HSE gives a Li substitutional on Hf (Li_Hf) in baddeleyite-type HfO₂ (remark: the host's gap may be too narrow) a transition level (3-/1-) above Ev of 1.67 eV and a transition level (3-/1-) below Ec of 4.02 eV.
HSE predicts that an As interstitial (Asᵢ) in ordered Hf₀.₅Zr₀.₅O₂ in P2₁, monoclinic (chemically ordered alloy) (remark: a lower state may be missing; an unsure finite-size correction; the host's gap may be too narrow; this method missed its lab check) has a transition level (3+/5+) above Ev of 2.17 eV and a transition level (3+/5+) below Ec of 3.58 eV.